Computed values

crystal, space group, method, remark, magnetic moment [μB per atom]
Sr3IrZn3, "Imm2, orthorhombic", r²SCAN, -, 0.00
SmMg2Si2, "P4/mmm, tetragonal", r²SCAN, 4f moments left out, 0.00
Sr3Ag4Ga4, "Immm, orthorhombic", r²SCAN, -, 0.00
Sr2CuSi3, "Fmmm, orthorhombic", r²SCAN, -, 0.00